Computed values

Task: estimate the B2GP-PLYP-D3(BJ)//ωB97X-D3(BJ) result for the gas-phase dissociative ionization e⁻ + WCl5(SMe) → WCl4(SMe)⁺ + Cl + 2 e⁻ (remark: not checked against measurements).
Answer: thermochemical threshold energy at 0 K 10.11 eV

Task: estimate the ωB97M-V//ωB97X-D3(BJ) result for the gas-phase dissociative ionization e⁻ + Ga(Me-amd) → Ga + Me-amd⁺ (rearranged) + 2 e⁻ (Me-amd: N,N'-dimethylacetamidinato) (remark: not checked against measurements).
Answer: thermochemical threshold energy at 0 K 11.79 eV

Q: What does B2GP-PLYP-D3(BJ)//ωB97X-D3(BJ) give for the gas-phase dissociative ionization e⁻ + Ru(C6H6)(cod) → Ru(cod)⁺ + C6H6 + 2 e⁻ (cod: 1,5-cyclooctadiene) (remark: not checked against measurements)?
A: The thermochemical threshold energy at 0 K is 9.17 eV.

Q: What does CCSD(T)//ωB97X-D3(BJ) give for the SiHBr₂ + H⁻ channel of DEA to gaseous SiH₂Br₂ (remark: not checked against measurements)?
A: The thermochemical threshold energy at 0 K is 3.10 eV.

Task: estimate the PBE0-D3(BJ)//ωB97X-D3(BJ) result for the gas-phase ion-pair formation e⁻ + SiF3(StBu) → SiF3⁻ + StBu⁺ (rearranged) + e⁻ (remark: not checked against measurements).
Answer: thermochemical threshold energy at 0 K 7.96 eV

Task: estimate the CCSD(T)//ωB97X-D3(BJ) result for the polar dissociation of an isolated HfOCl₂ molecule to HfCl₂⁺ and O⁻ by electron impact (remark: not checked against measurements).
Answer: thermochemical threshold energy at 0 K 13.46 eV

Task: estimate the PBE0-D3(BJ)//ωB97X-D3(BJ) result for the gas-phase ion-pair formation e⁻ + EtNH2 → C2H5⁺ + NH2⁻ + e⁻ (parent molecule: ethylamine) (remark: not checked against measurements).
Answer: thermochemical threshold energy at 0 K 11.11 eV

Q: What does B2GP-PLYP-D3(BJ)//ωB97X-D3(BJ) give for the gas-phase ion-pair formation e⁻ + AsMe2(iPr) → AsMe2⁻ + iPr⁺ + e⁻ (remark: not checked against measurements)?
A: The thermochemical threshold energy at 0 K is 9.24 eV.